cleavage of the Si–H bond in the SiGe cluster model Si(GeH3)F2–H by HF in aqueous solution, associative attack at 1 molar etchant, with 3 more water molecules included explicitly by r2SCAN-D4/SMD//B3LYP-D4 (remark: this method missed its lab check) => ΔG‡(25 °C, largest rise from reactants or any earlier minimum) 34.3 kJ mol⁻¹, log10 of the reaction rate per bond in 1/s from the Eyring equation at 25 °C with 1 M etchant 6.8
aqueous-phase scission of the germanium–silicon bond in Ge(SiH3)(OH)2-SiH3 (a molecular model for SiGe) by the F⁻ ion, extra explicit waters: 6, etchant: 1 M, mechanism: associative, path: alternative to the lowest found by r2SCAN-D4/SMD//B3LYP-D4 (remark: this method missed its lab check; rough, as a constrained structure stands in for a saddle; ωB97M-V's barriers for Ge and SiGe are far above those from measured etch rates) => ΔG‡(25 °C, largest rise from reactants or any earlier minimum) 124.7 kJ mol⁻¹